## BaSrPt2Sn6 (Amm2)
DFT (r2SCAN) results
enthalpy of formation: -0.7 eV/atom

## indium gallium aluminum phosphide (InGaAl5P7) (R3m)
r2SCAN+rVV10 results
remark: doubtful: it includes the strain energy of another functional's geometry
enthalpy of formation: -0.6 eV/atom

## Nb-Ru-Co compound NbRuCo2 (I4/mmm)
DFT-PBEsol results
enthalpy of formation: -0.1 eV/atom

## vanadium nickel germanide (VNi2Ge) (P21/m)
SevenNet-l3i5 (machine-learned potential) results
enthalpy of formation: -0.2 eV/atom

## cobalt iridium germanide (CoIr2Ge4) (C2/m)
SevenNet-l3i5 (machine-learned potential) results
enthalpy of formation: -0.3 eV/atom

## GaB4NP4 (R3m)
hybrid DFT (HSE06) results
enthalpy of formation: -0.1 eV/atom

## cubic Ba2BiTaO6 (Fm-3m)
DFT (r2SCAN) results
enthalpy of formation: -2.8 eV/atom

## Ti3Ir (P4/mmm)
hybrid DFT (HSE06) results
enthalpy of formation: -0.6 eV/atom